compound  symmetry  method  average electron effective mass [m_0]
ZnMnTi2O6  #146  r2SCAN+U  4.90
LaSb3Se6  #11  r2SCAN+rVV10  0.38
RbKPtSe2  #44  r2SCAN+rVV10  0.61
In2GeI8  #12  r2SCAN+rVV10  0.49
Cs3GaTe3  C2/m  r2SCAN+rVV10  0.83
La6TcO12  #148  r²SCAN  14.00
C12H11N5O6S  #2  r2SCAN+rVV10  7.30
Cs2V2O(PO4)2  #2  r2SCAN+U  5.20
orthorhombic Lu2Mo3O12  -  r²SCAN  2.00
C8H9BO5  #2  r2SCAN+rVV10  4.90
Na2MgH4  #142  r²SCAN  0.62
ScPaV2O8  #82  r²SCAN  8.90
Sr2CaWN4  #31  r²SCAN  1.40
BaLaCuTiO6  #51  r²SCAN  1.40
CoGeOSe  #29  r²SCAN  3.00
Ba3ZnRu2O9  #194  r²SCAN  3.60
AgCdTeBr  #160  r2SCAN+rVV10  0.16
KPrO2  #166  r²SCAN  0.71
NaSnBrCl2  #11  r2SCAN+rVV10  0.62
Ga2S3  #44  r²SCAN  0.28
ErI2Br  #12  r2SCAN+rVV10  1.10
Li3Y3ZrSe8  #166  r²SCAN  0.70
C10S2Cl6  #7  r2SCAN+rVV10  4.90
C2H10Li2N2O8S2  C2/c  r2SCAN+rVV10  0.97